Calculated properties

β-Si₃N₄, Ti_Si-Hᵢ, charge +1, atom: N with 1 H at 1.07 Å, 2 Si at 1.78 to 1.79 Å and 1 Ti at 2.00 Å, 1.1 Å from the defect by r2SCAN -> N Bader charge q (ground state) -1.98 e, N Bader charge variation ΔQ with respect to the perfect lattice 0.33 e
distorted, bare (100) slab of cubic TaN, surface N atom (bonded to 4 Ta, and to Al of the adsorbate; 0.3 Å above the adsorbate-free surface's top heavy atom) beside intact adsorbed AlCl3, surface coverage 0.65 nm⁻² by r²SCAN on r²SCAN+rVV10 geometries (remark: the thin slab distorts; the surface is metastable, as it has a lower form) -> ground-state QTAIM charge of N -1.87 e, Bader charge on core-ionised N, counting the hole's positive charge -1.54 e